At the GW (G0W0 from PBE) level, rhombohedral ordered Sc0.5Al0.5N (R-3m) (at the lattice parameters of InAlN2) shows a computed Eg of 2.16 eV.

At the LDA level, monoclinic In3AlP2As2 (Cm) shows a me* of 0.05 m0.

According to LDA, tetragonal ZrPdSi2 (P4/mmm) (at the lattice parameters of ZrNiSi2) has a computed Eg of 0.00 eV.

According to PBE, tetragonal Mn6RuPdN2 (P4/mmm) (remark: doubtful) has a volume of 11.7 Å^3/atom.

According to MACE-MPA-0 (machine-learned potential), In4AsN3 (P-43m) has a volume of 18.7 Å^3/atom.

At the PET-OMAD-S (machine-learned potential) level, tetragonal ZrGa8 (I4/mmm) shows an enthalpy of formation of -0.13 eV/atom.

At the HSE06@PBE level, monoclinic ordered GeS0.25Se0.75 (Pm) ((001)-plane biaxial strain: -3%) shows a computed minimum direct band gap of 0.994 eV.

According to r²SCAN, CsI (Fm-3m) has a directionally averaged hole effective mass (harmonic mean) of 1.335 m0.

At the GFN1-xTB (tight binding) level, chlorargyrite (AgCl) shows a computed Eg of 1.88 eV. When it is measured, the band gap is 3.25 eV (0 K, indirect).

According to r²SCAN, SnHfO4 (Cmmm) has a volume of 12.3 Å^3/atom.

According to PBE, tetragonal La2NiLiSb4 (P-4m2) ((100)-plane biaxial strain: -2%) has a volume of 24.5 Å^3/atom.

At the PBEsol level, trigonal Hf2N2O (P-3m1) shows a directionally averaged hole effective mass (harmonic mean) of 0.307 m0.

According to PBE, V (Im-3m) has an average DOS within approximately ±0.2 eV of the Fermi level of 1.791 states/eV per atom, an average electron speed at the Fermi level of 3.899 10⁵ m/s, a Hill shear modulus of 34.48 GPa, a VRH-averaged elastic modulus E of 97.35 GPa, a c11 of 265.7 GPa and a c12 of 142.3 GPa. In the lab, it shows a shear modulus of 46.4 GPa, a Young's modulus of 127.6 GPa (isotropic), a C11 of 228.7 GPa (cubic, single crystal, 300 K) and a C12 of 119.36 GPa (bcc).

According to PBEsol, Zr2CN (R-3m) (-0.5% biaxial strain in the (0001) plane) has an a-axis length of 3.247 angstrom, a unit-cell edge length c of 16.05 angstrom, a density of 7.085 g/cc, an average nearest-neighbour interatomic distance of 2.300 angstrom, a min. N–1NN distance of 2.309 angstrom and a maximum first-shell N–neighbour separation r_max of 2.309 angstrom.

At the PBE level, wurtzite ZnS (P63mc) (-1% biaxial strain in the (0001) plane) shows an E(ε) − E(0) of 2.021 meV/atom and an average of the two in-plane principal stresses (tension taken as positive) of -1.477 GPa.

At the PET-OMat-S (machine-learned potential) level, tetragonal GeSnHf2O6 (P4/mmm) (at 2 GPa) shows a volume of 13.8 Å^3/atom.

According to r2SCAN+rVV10, rhombohedral MnBi2Se2Te2 (R3m) has a magnetization M of 0.71 Bohr magnetons per atom.

At the WC level, bcc Ta shows a bulk modulus K of 209 GPa. As measured, it has a bulk modulus of 190 GPa (adiabatic).

At the GW (G0W0 from LDA) level, LiCuO (Cmme) shows a computed minimum direct band gap of 2.438 eV.

At the optB86b-vdW level, trigonal ZrHf2SSe5 (P3m1) (+0.5% uniaxial deformation along [0001]) shows a computed minimum direct band gap of 1.084 eV.

At the Stillinger-Weber (force field) level, trigonal Hg6S3SeTe2 (P3m1) shows a volume of 28.1 Å^3/atom.

According to PBE, cubic Mn3NiN (Pm-3m) has a volume of 10.1 Å^3/atom.

At the Stillinger-Weber (force field) level, trigonal ordered ZnS0.75Se0.25 (P3m1) ((0001)-plane biaxial strain: -1%) shows a volume of 20.4 Å^3/atom.

According to MACE-MPA-0 (machine-learned potential), cubic RhAl3 (Pm-3m) has a volume of 14.4 Å^3/atom.

At the PBEsol level, rhombohedral ZnGeN2 (R3m) (-2% uniaxial deformation along [0001]) shows an E(ε) − E(0) of 4.245 meV/atom and a σ (uniaxial, tension positive) of -5.756 GPa.

At the PBE level, tetragonal W7Nb (P-4m2) (+0.8% uniaxial deformation along [100]) (remark: doubtful) shows an average DOS within approximately ±0.2 eV of the Fermi level of 0.446 states/eV per atom.

According to r²SCAN, rhombohedral ordered Sc0.5In0.5N (R-3m) ((11-20)-plane biaxial strain: +3%) (remark: without LO-TO splitting) has an ω_max(Γ) of 567 cm-1.

At the r2SCAN+rVV10 level, monoclinic ordered Sn0.625Ge0.375O (Cm) shows a volume of 16.4 Å^3/atom.

At the LDA level, monoclinic Zr3CN2 (C2/m) (C2/m ordering, 50% unlike pairs) shows an average DOS within approximately ±0.4 eV of the Fermi level of 0.281 states/eV per atom.

According to r²SCAN, tetragonal Fe2CoNi (P4/mmm) has an average DOS within approximately ±0.2 eV of the Fermi level of 0.946 states/eV per atom, an average electron speed at the Fermi level of 3.240 10⁵ m/s, a near-EF spin polarization of -71.37 % and a maximum local spin moment of 3.081 μB.

According to r²SCAN, La5MnOs3O16 (P-1) has a magnetization M of 0.08 Bohr magnetons per atom.

According to PBE+D3(BJ), tetragonal ordered Cd0.5Hg0.5S (P-4m2) has a volume of 25.6 Å^3/atom.